Calculated properties

According to r²SCAN+rVV10, Ag (001) on top of Mo$_{2}$N (001) has a work of separation W$_{sep}$ of 2.23 J/m^2, an adhesion energy W$_{ad}$ (capped at twice the metal's surface energy) of 2.23 J/m^2, an equilibrium wetting angle θ$_{eq}$ of 43.8 degrees and a metal–substrate distance of 2.40 Å.
At the r²SCAN+rVV10 with HSE06 band edges level, a cubic BAs (110)/tetragonal CuAlS$_{2}$ (101) heterostructure shows a band offset VBM(film) − VBM(substrate) of 0.859 eV and a band offset CBM(film) − CBM(substrate) of -0.522 eV.